FeB-type zirconium monogermanide; GGA-PBEsol; ΔHf: -0.90 eV per atom
B3C2ErGd (Pmmm, No. 47), superlattice, 2/2 stacking; HISS; calculated band gap: 0.00 eV
MoPd2 (I4/mmm); r²SCAN; elastic stiffness c33: 321.4 GPa; elastic stiffness c44: 112.9 GPa; ν_VRH: 0.308; longitudinal wave velocity of the polycrystalline aggregate: 5.486 km s⁻¹; speed of sound (shear waves, polycrystal): 2.887 km s⁻¹; Debye characteristic temperature from elastic data: 390.2 K
AgAl2LaPdPt (P2/m, No. 10), superlattice, 1/1 stacking; r²SCAN+SOC; DOS near EF (about ±0.4 eV): 0.477 states/eV per atom
HfPd (P4/nmm); MVS; calculated band gap: 0.00 eV
As2Fe2NSr2 (C2/m, No. 12); GGA-PBEsol; DOS near EF (about ±0.4 eV): 0.624 states/eV per atom
CuFeO4Sr2 (Amm2, No. 38), superlattice, 1/1 stacking; r²SCAN+rVV10; DOS near EF (about ±0.4 eV): 0.135 states/eV per atom; spin polarisation of the electronic states near the Fermi level: 4.36 %; maximum spin magnetic moment on a single atom: 3.172 μB
PdPbSe (Pca21); MACE-MPA-0 (machine-learned potential); Voigt–Reuss–Hill shear modulus: 16.27 GPa; E_VRH: 44.67 GPa; Γ-point frequency of the computational cell's topmost phonon branch: 151.0 cm⁻¹; ν_VRH: 0.373; longitudinal wave velocity of the polycrystalline aggregate: 2.933 km s⁻¹; speed of sound (shear waves, polycrystal): 1.319 km s⁻¹
Co2Ge2Hf (I4/mmm, No. 139); r²SCAN; calculated density: 10.38 g/cm3; average nearest-neighbor distance: 2.408 Å; lattice parameter along the a axis: 3.772 Å; c: 9.927 Å; mean bond length at the Ge site for 5-fold coordination: 2.304 Å
CaO2Sr (P-3m1, No. 164), superlattice, 3/3 stacking; GGA-PBEsol; hole effective mass mh* harmonically averaged over directions: 1.012 m_e; Voigt–Reuss–Hill shear modulus: 66.91 GPa; E_VRH: 165.0 GPa; ν_VRH: 0.233; longitudinal wave velocity of the polycrystalline aggregate: 6.645 km s⁻¹; speed of sound (shear waves, polycrystal): 3.921 km s⁻¹
As4HgMg4Zn (P3m1, No. 156), superlattice, 1/1 stacking; r²SCAN; volume per atom: 20.8 Å³/atom
CrTi10V (P-62m, No. 189), superlattice, 1/1 stacking; revTPSS; DOS near EF (about ±0.4 eV): 1.411 states/eV per atom; spin polarisation of the electronic states near the Fermi level: 12.06 %; maximum spin magnetic moment on a single atom: 2.705 μB
FePt2V (P4/mmm, No. 123); GGA-PBEsol (remark: doubtful); DOS near EF (about ±0.4 eV): 0.821 states/eV per atom; spin polarisation of the electronic states near the Fermi level: -73.89 %; maximum spin magnetic moment on a single atom: 2.363 μB; E_MCA (positive: easy axis, negative: easy plane): -0.166 meV/atom; magnetocrystalline anisotropy energy density (positive for an easy axis): -1.967 MJ/m³; M_orb for the most magnetic atomic species: 0.068 μB
cubic strontium metagermanate; GGA-PBEsol; ΔHf: -2.32 eV per atom
O2PtZn (R-3m, No. 166); MACE-MPA-0 (machine-learned potential); Voigt–Reuss–Hill shear modulus: 51.43 GPa; E_VRH: 135.9 GPa; elastic stiffness c11: 160.0 GPa; elastic stiffness c12: 89.75 GPa; elastic stiffness c13: 71.34 GPa; elastic stiffness c33: 438.7 GPa
LuScSe4 (P4mm, No. 99), superlattice, 1/1 stacking; MS0; calculated band gap: 0.00 eV